Simulation summary

## dissociation of adsorbed AlH(N(CH$_3$)$_3$) into adsorbed AlH and adsorbed N(CH$_3$)$_3$ on Ru(0001)
optB88-vdW//rev-vdW-DF2 results
remark: the same calculation in rev-vdW-DF2 missed its lab check
forward barrier E$_a$,fwd, referenced to the adsorbed reactant: 1.22 eV

## a-MoO$_3$ surface (4.1 OH nm⁻²) representing the native oxide of molybdenum, reaction O-H* + hexyne → O-(hexyne·H)* (hexyne = 3-hexyne), 1.46 nm² cell
r²SCAN+rVV10 results
remark: one patch of a glass that a learned potential made
Bader partial charge on the reacting H atom in the transition-state structure: 0.20 e

## beta-Ga2O3 (C2/m), Zn on Ga's site, tetrahedral Ga site, charge -1, no free-carrier scattering, averaged over directions
HSE06 (partly with r²SCAN force constants) + T-matrix and Boltzmann transport results
remark: the same calculation in r2SCAN missed its lab check on dopants that give free carriers; the defect's scattering is probably a little low
lattice contribution to the thermal conductivity at room temperature with 1 × 10¹⁷ defects per cm³: 16.2 W/(m K)
κ$_L$ at room temperature with 1 × 10¹⁸ defects/cm³: 16.2 W/(m K)
κ$_L$ at room temperature with 1 × 10¹⁹ defects/cm³: 16.2 W/(m K)
κ$_{latt}$(300 K) at a defect concentration of 1×10²⁰ cm⁻³: 15.5 W/(m K)
κ$_L$ at room temperature with 1 × 10²¹ defects/cm³: 12.0 W/(m K)

## TS for gas-phase protolytic ligand exchange between IrF$_6$ and HN(CH$_3$)$_2$ forming Ir(N(CH$_3$)$_2$)F$_5$ with release of HF, quartet path
ωB97X-D3(BJ) results
unsigned imaginary frequency ν$_i$: 234 cm-1
sum of Hirshfeld charges on the atoms of the first reactant: -0.38 e
spin density summed over the first reactant's atoms: 2.06

## gaseous GeF4(PMe3)⁻, doublet, in loosely held pieces, anion of: tetrafluoro(trimethylphosphine)germanium
ωB97X-D3(BJ) results
shortest d(Ge–F): 1.772 Å
Ge–P separation: 5.004 Å

## Al4 Ca1 (I4/mmm), randomly placed Al atoms on Ca sites, 6.0 per 100 lattice sites, or 30% of the Ca sites
r²SCAN on PBEsol geometries results
remark: the lattice partly rebuilt itself on relaxing; a cell changed shape, which a film might not allow
Fermi-level DOS per atom: 0.37 states/(eV atom)

## Ge, (Si$_{Ge}$–F$_{i}$) defect complex, at the measured lattice, charge -1, atom: Si with 1 F at 1.79 Å and 4 Ge at 2.41 to 2.54 Å, part of the defect
r²SCAN ΔSCF results
remark: such values missed their lab check; one k-point can split like atoms by about 0.3 eV; the frozen core may make Si's shifts 10 to 20% too large
ΔE$_B$(Si 2p) relative to Si_Ge (q = 0): 0.16 eV
initial-state contribution to the Si 2p core-level shift relative to substitutional Si on the Ge site in charge state 0: 0.06 eV
final-state contribution to the Si 2p core-level shift relative to Si on the Ge site in charge state 0: 0.10 eV

## amorphous multicomponent oxide with In, Ga and Zn cations in a mole ratio of 1:3:6, In atom (neighbours O at 2.14, 2.17, 2.17, 2.17, 2.23 and 2.27 Å; nearest metal Zn at 3.01 Å; 7.01 Å from the defect) at an O vacancy (charge +1; the missing O was bonded to 1 In, 1 Ga and 1 Zn; nearest metals In at 2.1 Å, Ga at 2.2 Å, Zn at 2.4 Å, Zn at 3.2 Å and Ga at 3.2 Å)
LAK on r²SCAN geometries results
remark: not checked against measurements; a learned potential made the glass; it may ionize in a larger cell; the isotropic part lacks core polarization; this form is never the stable one in HSE06
¹¹⁵In isotropic hyperfine coupling constant: 56.4 MHz
principal value of A(¹¹⁵In) with the smallest magnitude: 55.8 MHz
¹¹⁵In hyperfine coupling tensor principal component (intermediate in magnitude): 56.0 MHz
principal ¹¹⁵In hyperfine coupling constant of greatest magnitude: 57.5 MHz

## Si, Co$_{Si}$ center, charge +1
HSE06 (partly with r²SCAN force constants) + T-matrix results
remark: not checked against measurements; from a small supercell, whose images affect the defect strongly
resonance frequency for phonon scattering: 3.0 THz

## electron-induced heterolytic cleavage CoCl$_2$(OH$_2$) → CoCl(OH$_2$)⁺ + Cl⁻ in the gas phase
ωB97M-V//ωB97X-D3(BJ) results
remark: not checked against measurements
thermochemical threshold at 0 K: 7.74 eV

## the Σ11 (110)/(-7 -7 12)[1-10] asymmetric tilt grain boundary in bcc Mo
DFT-r2SCAN results
d$_{min}$(Mo-Mo): 2.40 Å

## monoclinic (P21/c) ZrO2 with Ta on 3.12% of the cation sites and N on 1.56% of the anion sites, stress-free, one quasi-random Zr31TaO63N cell
HSE06 on r²SCAN+rVV10 geometries results
remark: not checked against measurements
offset of the highest occupied level from that of the polar Pca2_1 phase, aligned at the anions: -0.06 eV
conduction-band offset relative to the polar Pca21 phase (anion-aligned): -0.19 eV

## aqueous [WO(C6H4O2)(C6H5O2)(OH)], distorted octahedral, singlet, ligand bound by 3 phenolic O and 1 phenolic OH, protonated at coordinated phenolic O; ligand, in any protonation state: catecholate
B3LYP-D4/C-PCM with no outer waters results
highest ν$_{harm}$: 3765 cm-1

## low-density a-InGaZnO$_4$ (ρ = 4.75 g/cm³), O atom (neighbours Zn at 1.85 Å (which has 3 O), Ga at 1.90 Å (4 O), In at 2.12 Å (3 O); 2.68 Å from the defect) at an O vacancy (charge 0; the missing O was bonded to 2 In and 1 Zn; nearest metals In at 2.1 Å, In at 2.2 Å, Zn at 2.5 Å, Zn at 2.8 Å and Zn at 3.6 Å)
LAK with a full core hole on r²SCAN geometries results
remark: such values missed their lab check; a learned potential made the glass
O K-edge absorption onset shift relative to the same atom without the defect: -0.44 eV
O K-edge XAS spectral centroid relative to that of the same atom in the absence of the defect: -0.19 eV

## polar orthorhombic Hf$_{0.5}$Zr$_{0.5}$O$_2$ with Ge substituting for 9.38% of the cations, stress-free, one quasi-random Zr15Hf14Ge3O64 cell, single domain, axis 1 the long one and 3 along the polarization as counted from fluorite
DFT-r2SCAN results
remark: not checked against measurements
second-order elastic constant C44: 76 GPa
second-order elastic constant C55: 33 GPa
second-order elastic constant C66: 91 GPa

## RuCl2(CO)* → RuCl(CO)* + Cl* on Ru/Si-terminated RuSi(110) with the CsCl structure
r²SCAN+rVV10//rev-vdW-DF2 results
remark: this method puts whole depositions too far uphill
reaction energy with each species adsorbed separately: 0.16 eV